First-principles data

- low-density non-crystalline InGaZnO<sub>4</sub> (mass density 5.53 g/cm³), O vacancy (charge +2): r2SCAN meta-GGA (remark: not checked against measurements; a learned potential made the glass; without the cell's charged background, about 0.2 eV higher per unit of positive charge; with the core hole its sign may differ; some sites include a lasting rearrangement of the glass) site-averaged initial-state chemical shift of the O 1s binding energy (mean for neighbouring O atoms up to 4 Å from the defect, relative to their own defect-free values, 32 defect sites) 0.20 eV, initial-state ΔE<sub>B</sub>(O 1s) (mean for the defect's O neighbors within 4 Å, referenced to the same atoms in the defect-free cell, lowest of 32 sites) -0.04 eV, defect-induced change in the average initial-state 1s binding energy of the same oxygen atoms within 4 Å of the defect (maximum across 32 sites) 0.57 eV
- α-cristobalite SiO2(101) with 4.9 single silanols per nm², etch step (*O)3SiF + MeOH(g) → (*O)2SiF(OCH3) + *OH (MeOH breaking the Si-O back bond), 1.63 nm² cell: transition-state theory on RPBE//r2SCAN+rVV10 (remark: r2SCAN+rVV10 missed its lab check on barriers; a higher saddle may lie on the way) base-10 logarithm of the reaction rate in s⁻¹ per unoccupied site, starting from the gaseous reactant at 1 Torr and 250 °C -13.6, base-10 logarithm of the reaction rate in s⁻¹ per unoccupied site, starting from the gaseous reactant at 1 Torr and 600 °C -7.4, log base 10 of the per-second reaction rate constant of the adsorbed species at 25 °C -18.8, log base 10 of the per-second reaction rate constant of the adsorbed species at 250 °C -5.5, log base 10 of the per-second reaction rate constant of the adsorbed species at 600 °C 1.5